CoPd3Ge2Si2 (Pm), at 3 GPa by LDA → theoretical band gap 0.00 eV
B6N5P (R3, rhombohedral) by GW (G₀W₀@PBEsol) → theoretical band gap 4.86 eV
SiO2 (C2221), -1.5% biaxial strain in the (100) plane by HSE06 → theoretical band gap 7.59 eV [experiment: unstrained SiO2 (phase not stated): band gap 8.6 eV]
Co8SiGe3 (P-6m2, hexagonal) by r2SCAN → theoretical band gap 0.00 eV